Formula & Space group & Case & Method & Remark & Surface energy per unit area [J m⁻²] \\
\hline
TiAl2 & I41/amd & (001) surface, 6.0 Å film & r2SCAN & doubtful: it includes the strain energy of another functional's geometry & 1.72 \\